Simulation summary

Compound & Symmetry & System & Method & Remark & Calculated E$_{gap}$ [eV] & observed \\
\hline
CN$_2$Nb$_2$Ti & No. 156 & ε_[11$\bar{2}$0] = -1.2%, uniaxial & PBEsol & - & 0.00 & - \\
tin(IV) selenide & - & atomically thin sheet & HSEsol & - & 1.43 & - \\
BaMgC2O6 & R-3m & - & RPBE & - & 4.19 & - \\
niobium titanium vanadium oxide NbTi$_2$VO$_8$ & No. 35 & - & PBE & - & 0.00 & - \\
barium carbonate & No. 155 & - & HSE06@PBE & - & 6.06 & - \\
ordered Hf$_{0.5}$Ti$_{0.5}$O$_2$ & No. 119 & ε$_{biax}$ = -3% in the (100) plane & PBEsol & - & 2.15 & Hf0.5Ti0.5O2 (orthorhombic, Pbcn): optical gap 3.42 eV (nanostructure, nanocrystalline sputtered film, allowed indirect transition, optical transmission) \\
AsBInP & No. 31 & - & PBEsol & doubtful: the gap is so narrow that the bands may be crossed or inverted & 0.11 & - \\
intermetallic TaCoCu & No. 74 & - & optB88-vdW & - & 0.00 & - \\
Al$_2$AsInP$_2$ & No. 8 & - & r2SCAN+D4 & - & 1.83 & - \\
BrFRb$_2$ & No. 127 & - & HSE06@PBE & - & 4.68 & - \\
HgSSnTe & No. 31 & - & rev-vdW-DF2 & - & 0.00 & - \\
intermetallic PdAu & No. 166 & ε$_{biax}$ = +0.5% in the (0001) plane & vdW-DF-cx & - & 0.00 & - \\